Task: estimate the PBE+D3(BJ) result for AlBPN (Pmc2$_1$) (remark: doubtful: it includes the strain energy of another functional's geometry).
Answer: alloy formation enthalpy from the Pmc21 parent compounds AlBN$_2$ and AlBP$_2$ 114.7 meV atom⁻¹